DFT results

Q: What does r²SCAN+U give for potassium lead cobalt oxide (K2PbCoO4) (I-4, tetragonal)?
A: The energy above the convex hull is 56 meV atom⁻¹, the mass density is 5.01 g/cm³ and the energy of formation including the spin-orbit interaction is -1.360 eV per atom.

Q: What does DFT-r2SCAN give for SrAgGaSn2 (I-4m2)?
A: The color coordinate L* is 80, the color coordinate a* is -3, the CIELAB b* (+ yellow, − blue) is 1 and the C* (CIELAB color) is 3.

Task: estimate the r²SCAN+rVV10 result for BaSrCdSbP (Cmc21).
Answer: 5p-projected electron count per Ba site in the occupied bands 6.0, Ba 5p-band center vs. VBM (occupied states) -13.46 eV, 4d-projected electron count per Cd site in the occupied bands 10, Cd 4d-band center vs. VBM (occupied states) -8.90 eV, 5s-projected electron count per Sb site in the occupied bands 1.8 and Sb 5s-band center vs. VBM (occupied states) -8.57 eV

Q: What does DFT-r2SCAN give for La2MoMnSi2C (Cm, monoclinic)?
A: The net magnetic moment μ is 0.00 μB per atom.